Computed values

Task: estimate the r²SCAN result for tetragonal Ti2CO in I41/amd, #141.
Answer: energy of formation -1.93 eV/atom

Q: What does HSE give for hexagonal Pd6Ge2Te in P-62m, #189?
A: The computed band gap is 0.00 eV.

Task: estimate the r²SCAN result for Hf3Ti3OsBi2 in P-62m.
Answer: energy of formation -0.29 eV/atom

Q: What does r²SCAN give for orthorhombic CaIrAl2 in Cmcm, #63?
A: The volume is 20.1 Å³/atom.

Q: What does r2SCAN+rVV10 give for orthorhombic SrSn2S3 in Imm2, #44?
A: The net moment is 0.00 μB/atom.

Task: estimate the r2SCAN+rVV10 result for orthorhombic scandium sesquitelluride (Sc2Te3) in Fddd, #70 (remark: without spin-orbit coupling).
Answer: computed band gap 0.24 eV

Q: What does r²SCAN give for wadeite-type Rb2TiSi3O9?
A: The hole self-trapping energy is 0.82 eV and the depth of the self-trapped hole's level is 2.19 eV.

Q: What does r2SCAN+rVV10 give for the (11-20) hexagonal H2SiCO surface in P-62m, #189?
A: The surface energy is 0.12 J/m2.

Task: estimate the r²SCAN result for tetragonal MnGe2O6 in P42/mnm, #136.
Answer: energy of formation -1.88 eV/atom

Task: estimate the r²SCAN result for Li4Be3ZnSb4 in I-42m.
Answer: energy of formation -0.36 eV/atom

Q: What does r²SCAN give for cubic Ca15HgO16 in Im-3m, #229?
A: The volume is 13.8 Å³/atom.

Task: estimate the r²SCAN result for hexagonal Dy3YN4 in P63/mmc, #194.
Answer: volume 17.1 Å³/atom

Q: What does r2SCAN+rVV10 give for rhombohedral La2SbS in R-3m, #166?
A: The volume is 29.8 Å³/atom.

Task: estimate the HSE result for Li2HfO3 in Immm.
Answer: computed band gap 5.68 eV

Task: estimate the HSE result for rhombohedral La2MgGeO6 in R-3, #148.
Answer: computed least direct gap 6.12 eV and computed band gap with spin-orbit coupling 6.00 eV

Q: What does HSE give for hexagonal NaBC in P-6m2, #187?
A: The computed least direct gap is 1.81 eV.